formula  space group  method  resistivity temperature coefficient α at 300 K [% per K]  volume resistivity at 77 K [uOhm cm]  8 nm wire resistivity at 300 K along the best of three axes [uOhm cm]  current-weighted MFP at 300 K [nm]  Drude lifetime τ_D at T = 300 K [fs]  electron thermal conductivity k_e at 300 K (WF law) [W/(m K)]
C15 Laves phase BaPd2  -  r²SCAN  0.34  8.2  100  23  33  20
Hf2Se  P63/mmc  r²SCAN  0.35  12  75  5.6  16  12
HfCu2P2  P-3m1  r²SCAN  0.38  3.5  52  20  30  30
BaRuP  P4/nmm  r²SCAN  0.37  7.7  66  7.8  18  16
A15 W3Si  Pm-3n  r²SCAN  0.37  2.1  28  7.3  9.5  52
TiTaC2  R-3m  PBEsol + spin-orbit coupling  0.47  1.2  28  7.0  9.1  52
Sc3Sb2Te  P63/mmc  r²SCAN  0.37  3.9  39  11  23  26
Rh2GeAs  Pmc21  r²SCAN  0.36  3.9  23  11  16  32
NiAs-type TiAs  P63/mmc  r²SCAN  0.38  4.0  28  4.2  12  22
La2Rh3Si5  Ibam  r²SCAN  0.37  18  100  2.4  6.4  6.4
Ta3Sn  Pm-3n  PBEsol + spin-orbit coupling  0.35  36  180  0.71  2.2  4.2
Zr5C3As2  R-3m  r²SCAN  0.42  3.3  36  4.8  8.7  21
BaIr2P2  I4/mmm  PBEsol + spin-orbit coupling  0.37  6.8  57  3.9  7.2  18
MgPdAu2  P4/mmm  r²SCAN  0.35  0.94  22  37  32  150
BaZn5  Cmcm  r²SCAN  0.35  6.4  40  6.7  9.6  22
ScIr3B  Pm-3m  r²SCAN  0.35  5.4  47  5.3  11  26